With r2SCAN, we obtain for BaYMg4 (space group F-43m) a ratio of absorption cross-section to particle volume for a small sphere suspended in water at wavelengths of 400 to 700 nm of 23 μm²/μm³ and a ratio of absorption cross-section to particle volume for a small sphere suspended in water at wavelengths of 700 to 1350 nm of 5.5 μm²/μm³.

With r2SCAN, we obtain for SrCuAg (space group P-6m2) a ratio of absorption cross-section to particle volume for a small sphere suspended in water at wavelengths of 400 to 700 nm of 28 μm²/μm³ and a ratio of absorption cross-section to particle volume for a small sphere suspended in water at wavelengths of 700 to 1350 nm of 9.4 μm²/μm³.